Calculated properties

WC gives Hf substituting for In (site 1 of 2) in InSb-IV (Cmcm) (1 in 12) (remark: doubtful: it includes the strain energy of another functional's geometry) a substitution energy of -0.06 eV.